Calculations on NbRu in R-3m with LAK yield an electronic DOS in a window of about ±0.2 eV centered on the Fermi energy of 1.147 states/eV per atom and an average vF of 4.450 10⁵ m/s.
Calculations on a sheet of NbMoSe4 (+2.25% biaxial strain in its plane) with r2SCAN meta-GGA yield an electronic DOS in a window of about ±0.2 eV centered on the Fermi energy of 0.515 states/eV per atom.
Calculations on Co₄GeTi in P-6m2 (at 20 GPa) with DFT-LDA yield an electronic DOS in a window of about ±0.2 eV centered on the Fermi energy of 0.958 states/eV per atom.
Calculations on rutile CrO₂ in P4₂/mnm with r2SCAN meta-GGA (remark: not the ground state) yield an electronic DOS in a window of about ±0.2 eV centered on the Fermi energy of 0.409 states/eV per atom and a largest local magnetic moment (spin contribution) of 2.027 μB.
Calculations on CdRuPBi in R3m with r2SCAN meta-GGA yield an electronic DOS in a window of about ±0.2 eV centered on the Fermi energy of 0.546 states/eV per atom and an average vF of 5.103 10⁵ m/s.
Calculations on In₂Ga₂SeTe₃ in Pmm2 (at 4.5 GPa) with DFT (PBE) yield an electronic DOS in a window of about ±0.2 eV centered on the Fermi energy of 0.385 states/eV per atom.
Calculations on AuGa3 in I4/mmm with r2SCAN+SOC yield an electronic DOS in a window of about ±0.2 eV centered on the Fermi energy of 0.376 states/eV per atom and an average vF of 12.87 10⁵ m/s.
Calculations on La2NP in R-3m (-0.5% biaxial strain in the (0001) plane) with PW91 (remark: doubtful) yield an electronic DOS in a window of about ±0.2 eV centered on the Fermi energy of 0.132 states/eV per atom.
With DFT (PBEsol), we obtain for Pt₂AuAg in P2/m an electronic DOS in a window of about ±0.2 eV centered on the Fermi energy of 0.492 states/eV per atom.
With revPBE, we obtain for Co₃CdN in Pm-3m an electronic DOS in a window of about ±0.2 eV centered on the Fermi energy of 0.950 states/eV per atom, a degree of spin polarisation around EF of -60.62 % and a largest local magnetic moment (spin contribution) of 1.163 μB.
With PBE+SOC, we obtain for rock-salt ZrC an electronic DOS in a window of about ±0.2 eV centered on the Fermi energy of 0.150 states/eV per atom and an average vF of 5.364 10⁵ m/s.
Calculations on eta2-AlCu (+1.6% uniaxial strain along [100]) with DFT (PBEsol) yield an electronic DOS in a window of about ±0.2 eV centered on the Fermi energy of 0.206 states/eV per atom, a strain-induced change in total energy of 1.808 meV/atom and a stress along the uniaxial loading direction (positive for tension) of 2.489 GPa.
With r2SCAN meta-GGA, we obtain for KLaNb₂O₆ in P4/mmm (+1.8% shear strain between [001] and [100]) an electronic DOS in a window of about ±0.2 eV centered on the Fermi energy of 0.288 states/eV per atom, a strain-induced change in total energy of 0.866 meV/atom and a σ_shear of 1.196 GPa.
With DFT (PBE), we obtain for Hf₂PtCu in P4/mmm (remark: doubtful) an electronic DOS in a window of about ±0.2 eV centered on the Fermi energy of 0.769 states/eV per atom.
With LAK, we obtain for V₂Se₅ in I4/mmm an electronic DOS in a window of about ±0.2 eV centered on the Fermi energy of 0.679 states/eV per atom.
With DFT (PBE), we obtain for NbTi₃Si₂Ge₂ in Pmmm (+2.25% uniaxial strain along [010]) (remark: doubtful: the k-mesh, or the interpolation on it, may be too coarse) an electronic DOS in a window of about ±0.2 eV centered on the Fermi energy of 0.607 states/eV per atom.